First-principles data

## Ga5N2P2As (space group R3m), -1% uniaxial strain along [0001]
PBE results
electronic density of states near the Fermi level (within about 0.2 eV): 0.065 states/eV per atom
energy relative to the unstrained structure: 1.038 meV atom⁻¹
applied uniaxial stress (σ > 0 for tension): -1.768 GPa